Calculated properties

[RPBE on r2SCAN geometries] Ga_Cu substitutional defect in amorphous Cu50Zr50, mean of the per-site values (remark: the same calculation in r2SCAN missed its lab check; a learned potential made the glass; some hops end in hardly any well; only 1 site gave a value; sites were chosen for an easy hop of the host's atom): activation energy of the vacancy hop relative to Cu's own (barrier difference less binding) = -0.18 eV